DFT (r2SCAN) run on Sr₂Ag₂AsPO₈ in #38, uniaxially strained by +2% along [010] finished: E(ε) − E(0) = 1.764 meV atom⁻¹, uniaxial stress (+ tensile, − compressive) = 1.956 GPa
MS-PBEl run on ZnAl₂O₄ spinel in #227, -3% biaxial strain parallel to (110) finished: E(ε) − E(0) = 23.19 meV atom⁻¹, avg. in-plane stress (+ = tension) = -12.62 GPa
DFT (r2SCAN) run on LiSc₂TaO₆ in #146, +2.25% (0001) biaxial strain, out-of-plane dimension fixed finished: E(ε) − E(0) = 12.52 meV atom⁻¹, avg. in-plane stress (+ = tension) = 7.402 GPa
DFT (r2SCAN) run on HgBeZn₂S₂Se₂ in #3, under +1.5% shear between [001] and [010] finished: E(ε) − E(0) = 0.569 meV atom⁻¹, shear stress τ = 0.577 GPa
PET-OMat-S (machine-learned potential) run on GdAsO₄ in #141, under +3.38% shear between [110] and [001] finished: E(ε) − E(0) = 2.597 meV atom⁻¹, shear stress τ = 1.749 GPa
rigid-ion Morse (force field) run on CaSc₂ZrO₆ in #146, under +1.2% shear between [11-20] and [0001] finished: E(ε) − E(0) = 0.504 meV atom⁻¹, shear stress τ = 1.066 GPa
WC run on orthorhombic SrCuO₂, -2% biaxial strain parallel to (010) finished: E(ε) − E(0) = 6.348 meV atom⁻¹, avg. in-plane stress (+ = tension) = -3.692 GPa
PET-MAD-S 1.6 (machine-learned potential) run on Y₂In₂S in #166, +2% (0001) biaxial strain, out-of-plane dimension fixed finished: E(ε) − E(0) = 7.188 meV atom⁻¹, avg. in-plane stress (+ = tension) = 2.088 GPa
DFT (r2SCAN) run on chalcopyrite CuAlSe₂ in #122, uniaxially strained by +1.5% along [110] finished: E(ε) − E(0) = 1.263 meV atom⁻¹, uniaxial stress (+ tensile, − compressive) = 1.241 GPa
DFT (r2SCAN) run on Ca6Se3O2 in C2/m, -1% biaxial strain in the (001) plane finished: E(ε) − E(0) = 1.769 meV atom⁻¹, avg. in-plane stress (+ = tension) = -1.259 GPa
PET-MAD-S 1.6 (machine-learned potential) run on Sn3Ge8Si in P3m1, +2.25% shear strain between [11-20] and [0001] finished: E(ε) − E(0) = 1.096 meV atom⁻¹, shear stress τ = 0.616 GPa
MACE-MPA-0+D3(BJ) (machine-learned potential) run on K₂Na₂TiTe₄ in #21, +1% biaxial strain parallel to (100) finished: E(ε) − E(0) = 0.531 meV atom⁻¹, avg. in-plane stress (+ = tension) = 0.223 GPa
r2SCAN+D3(BJ) run on ZrS₂ in #186, uniaxially strained by +2% along [11-20] finished: E(ε) − E(0) = 3.680 meV atom⁻¹, uniaxial stress (+ tensile, − compressive) = 2.529 GPa
MACE-MPA-0 (machine-learned potential) run on Ba₅In in #123, +2.4% biaxial strain parallel to (100) finished: E(ε) − E(0) = 4.513 meV atom⁻¹, avg. in-plane stress (+ = tension) = 0.538 GPa
rSCAN run on GaBP₂ in #115, +2.4% biaxial strain parallel to (110) finished: E(ε) − E(0) = 12.46 meV atom⁻¹, avg. in-plane stress (+ = tension) = 5.285 GPa
DFT (LDA) run on ordered Ga₀.₇₅Al₀.₂₅P₀.₅As₀.₅ in #160, +1% biaxial strain parallel to (11-20) finished: E(ε) − E(0) = 2.267 meV atom⁻¹, avg. in-plane stress (+ = tension) = 1.715 GPa
DFT (r2SCAN) run on ordered Mg₀.₅Cd₀.₅S₀.₅Se₀.₅ in #156, +1% biaxial strain parallel to (0001) finished: E(ε) − E(0) = 1.414 meV atom⁻¹, avg. in-plane stress (+ = tension) = 0.869 GPa
PET-OMAD-S+D3(BJ) (machine-learned potential) run on SrSb₂SnO₆ in #146, uniaxially strained by +4.5% along [0001] (remark: doubtful: it relaxed to a cell whose proportions differ from the given one's by over 8%) finished: E(ε) − E(0) = 3.674 meV atom⁻¹, uniaxial stress (+ tensile, − compressive) = 0.711 GPa
MACE-MPA-0 (machine-learned potential) run on Ca₆S₅Se in #12, uniaxially strained by -2% along [100] finished: E(ε) − E(0) = 2.591 meV atom⁻¹, uniaxial stress (+ tensile, − compressive) = -1.724 GPa
PET-OMAD-S (machine-learned potential) run on ordered GaTe₀.₅Se₀.₅ in #166, under +3% shear between [11-20] and [1-100] finished: E(ε) − E(0) = 1.394 meV atom⁻¹, shear stress τ = 0.665 GPa
LAK run on cubic Cu₃N, +2.25% (001) biaxial strain, out-of-plane dimension fixed finished: E(ε) − E(0) = 8.463 meV atom⁻¹, avg. in-plane stress (+ = tension) = 4.846 GPa
PET-OMat-S (machine-learned potential) run on Ca₂PdNiZn in #44, +3% (001) biaxial strain, out-of-plane dimension fixed finished: E(ε) − E(0) = 13.45 meV atom⁻¹, avg. in-plane stress (+ = tension) = 3.270 GPa
r2SCAN+D4 run on 6H-SiC, +1% biaxial strain parallel to (10-10) finished: E(ε) − E(0) = 3.656 meV atom⁻¹, avg. in-plane stress (+ = tension) = 5.615 GPa
SG4 run on InAl₂P₂As in #119, -3% biaxial strain parallel to (110) finished: E(ε) − E(0) = 14.16 meV atom⁻¹, avg. in-plane stress (+ = tension) = -3.434 GPa